{"formula": "rhombohedral potassium niobate", "xc": "DFT (r2SCAN)", "calculated direct band gap [eV]": 3.65}
{"formula": "K2ICl3", "sg": "R-3m, rhombohedral", "case": "gap: HSE06, wavelength: 589, thickness: 500", "xc": "PBE with independent particles and HSE06's gap, at 589 nm", "index of refraction n for 589 nm light": 1.72, "birefringence at 589 nm": 0.492}
{"formula": "KAsS2", "sg": "Pc, monoclinic", "xc": "rev-vdW-DF2", "magnetization M [μ_B/atom]": 0.00}
{"formula": "SrCaPb", "sg": "P63/mmc, hexagonal", "xc": "DFT (r2SCAN)", "formation energy from the elements [eV/atom]": -0.70}
{"formula": "TiTaMo3S10", "sg": "Cm, monoclinic", "xc": "DFT (r2SCAN)", "volumetric mass density [g/cm^3]": 4.81, "energy above the lowest-energy combination of other phases [meV/atom]": 70, "cohesive energy [eV/atom]": 5.00, "N(EF) [per eV per atom]": 0.24}
{"formula": "CsRuHgAs", "sg": "P4/nmm, tetragonal", "xc": "DFT (r2SCAN)", "atomic volume [A^3/atom]": 28.6}
{"formula": "BaHg2O2", "sg": "C2/m, monoclinic", "xc": "r2SCAN+rVV10", "formation energy from the elements [eV/atom]": -1.38}
{"formula": "CaPtGe", "sg": "I41md, tetragonal", "xc": "DFT-PBEsol", "electron-phonon resistivity at 300 K [μΩ·cm]": 84.0}
{"formula": "YZrNbH3", "sg": "P4/nmm, tetragonal", "xc": "DFT (r2SCAN)", "atomic volume [A^3/atom]": 13.0}
{"formula": "In2SiF6", "sg": "Fm-3m, cubic", "xc": "the Bethe-Salpeter equation (on r2SCAN's bands)", "BSE binding energy of the lowest singlet exciton [eV]": 0.729, "energy offset ΔE of the lowest optically bright exciton from the lowest singlet state [meV]": 0.000, "first bright exciton's total oscillator strength [per nm³]": 12.48, "first bright exciton's oscillator strength in its most strongly absorbed polarisation [per nm³]": 12.5, "singlet–triplet energy gap ΔEST [meV]": 1219.7}
{"formula": "calcium sulfate", "sg": "I222, orthorhombic", "xc": "PBE0", "calculated band-gap energy [eV]": 8.38}
{"formula": "Cs2AgPdI5", "sg": "P4/mmm", "xc": "r2SCAN+rVV10", "m*_DOS,e [m₀]": 0.22, "smallest principal value of the conduction-band effective mass tensor [m₀]": 0.22, "largest principal value of the conduction-band effective mass tensor [m₀]": 0.25, "splitting between the lowest and next conduction bands at the conduction band minimum [eV]": 4.30, "density of states effective mass of holes mdh [m₀]": 0.69, "mh* along the lightest direction [m₀]": 0.28}